formula, space group, method, color coordinate L*, a* (CIELAB colour), CIELAB b*, C*
tetragonal Ba-Sc-Mg-Pt compound BaScMgPt2, "I-4m2, no. 119", r2SCAN meta-GGA, 72, 11, 5, 12
BaPdBi, P63/mmc, r2SCAN+rVV10, 75, -9, 26, 28
monoclinic La-Cu-In compound La3Cu4In2, "C2/m, no. 12", r2SCAN meta-GGA, 80, 0.00, 10, 10
orthorhombic bismuth selenide Bi3Se4, "Cmmm, no. 65", r2SCAN+rVV10, 79, -1, -5, 5
hexagonal Ta-V compound TaV5, "P6_3/mmc, no. 194", r2SCAN meta-GGA, 85, -3, 5, 6
tetragonal Li2Mg2IrAuIn2, "P-4m2, no. 115", r2SCAN meta-GGA, 79, 8, 25, 26
hexagonal yttrium nickel germanide YNi6Ge4, "P-6m2, no. 187", r2SCAN meta-GGA, 76, 1, 9, 9
monoclinic magnesium hafnium niobium nitride MgHf2Nb3N6, "C2/m, no. 12", r2SCAN meta-GGA, 79, 8, 4, 9
Ta2MoZn, P4/mmm, r2SCAN meta-GGA, 79, 2, 3, 4
orthorhombic Mg-Zr-Zn-Ga compound MgZrZnGa, "Pmmm, no. 47", r2SCAN meta-GGA, 76, -2, 1, 2
orthorhombic Hf3CAs, "Cmcm, no. 63", r2SCAN meta-GGA, 75, 1, 6, 6
monoclinic yttrium platinum germanide Y2Pt6Ge, "C2/m, no. 12", r2SCAN meta-GGA, 79, 1, 1, 2
tetragonal Sc-Ir-In compound Sc3Ir2In, "P4/mmm, no. 123", r2SCAN meta-GGA, 75, 4, 7, 9
TbTiSi, P4/nmm, r2SCAN meta-GGA, 75, -1, -2, 3
tetragonal calcium hafnium iridium germanide Ca2HfIr4Ge3, "P-4m2, no. 115", r2SCAN meta-GGA, 73, 6, 2, 6
orthorhombic scandium tin selenide Sc3SnSe2, "Immm, no. 71", r2SCAN meta-GGA, 70, 0.00, 2, 2